Calculated properties

Formula  Space group  System  Method  Result
germanium monosulfide  -  antimony dopant on a sulfur site in a sheet, with 12.5% antimony  r2SCAN meta-GGA  work function 4.8 eV
TaNbN  P31m  S substituting for N (site 1 of 2), 1 in 9  DFT-LDA  density of states within about 0.4 eV of the Fermi level 0.476 states/eV per atom
1T-platinum diselenide  P3̄m1, #164  sheet, 2L  DFT-LDA  electron affinity 5.0 eV
H₈HfTiV₄  I4̄, #82  -  PET-MAD-S 1.6 (machine-learned potential)  shear modulus (Hill average) 49.12 GPa; Young's modulus (Hill average) 133.1 GPa; highest zone-centre vibration of the computed cell 1466 cm⁻¹; energy of mixing from HfV2H4 and TiV2H4 in the I41/a structure 0.687 meV/atom; Poisson's ratio (Hill average) 0.355; longitudinal speed of sound in a polycrystal 5.685 km/s